NaGeP in R3m was studied in PBE0, where its calculated bandgap equals 1.78 eV.
Within PET-OMAD-S (machine-learned potential), Pd2MgCu3 in P4/mmm (fixed Pd2AgCu3 cell) (remark: without LO-TO splitting) is found to have a maximum zone-center phonon frequency (no LO-TO splitting) of 285 cm^-1.
Within GGA-PBEsol, SrCaO4 in C2 is found to have a polycrystalline shear wave velocity of 3.188 km s⁻¹ and a Debye temperature derived from elastic moduli of 444.3 K.
Sr3Ca3SnS8 in R-3m (uniaxial strain ∥ [11-20]: +1.5%) was studied in GGA-PBEsol, where its E_strain equals 1.218 meV atom⁻¹ and its σ (uniaxial, tension positive) equals 1.016 GPa.
Zr2Ti2PbSn in I4mm was studied in PBEsol+DMFT, where its calculated bandgap equals 0.00 eV.
BaAg3Si in I4mm was studied in HSE, where its lowest ω_opt(Γ) (< 0 if imaginary) equals 27.32 cm^-1.
SnPtS3Te in Pm was studied in HSE06+D3(BJ), where its calculated bandgap equals 0.83 eV.
Within WC, Sn7Ge4Si in P3m1 (+0.8% biaxial strain in the (0001) plane) is found to have a density of electronic states g(E) within roughly 0.4 eV on either side of the Fermi level of 0.120 states/eV per atom.
Within r²SCAN, ScPtGa in P-6m2 is found to have a heat of formation of -1.07 eV atom⁻¹.
ZrWS2Te2 in P3m1 (at a pressure of 6 GPa) was studied in DFT-LDA, where its density of electronic states g(E) within roughly 0.2 eV on either side of the Fermi level equals 0.648 states/eV per atom.
Within GGA-PBEsol, ScIn3N4 in P-43m (remark: without LO-TO splitting) is found to have a maximum zone-center phonon frequency (no LO-TO splitting) of 608 cm^-1.
SrCd5 in P6/mmm was studied in r²SCAN (remark: without LO-TO splitting), where its maximum zone-center phonon frequency (no LO-TO splitting) equals 133 cm^-1.
HfW3C2As2 in P3m1 (fixed HfTa3C2As2 cell) was studied in r²SCAN, where its average nearest-neighbor distance equals 2.317 angstrom and its ⟨d_NN⟩ (W site, 3-fold coordination) equals 2.184 angstrom.
Within SevenNet-l3i5 (machine-learned potential), MgSn2S2Se in Immm (fixed MgPb2S2Se cell) (remark: without LO-TO splitting) is found to have a maximum zone-center phonon frequency (no LO-TO splitting) of 182 cm^-1.
Within GGA-PBEsol, HfGe5N8 in F-43m is found to have a heat of formation of -0.28 eV atom⁻¹.
HfZrS2Se2 in P2/m was studied in PET-OMat-S+D3(BJ) (machine-learned potential), where its volume per atom equals 23.1 Å^3/atom.